Simulation summary

## Σ9 (221)[1-10] symmetric tilt grain boundary in face-centred cubic Al with Pb replacing Al at the boundary, one Pb atom per 0.48 nm² of boundary, pulled along its normal at 0 K with the lateral lattice held, 80-site bicrystal 5.6 Å across at its narrowest with boundaries 14 Å apart
DFT (PBEsol) results
remark: not checked against measurements
last normal stress before it first gives way: 6.1 GPa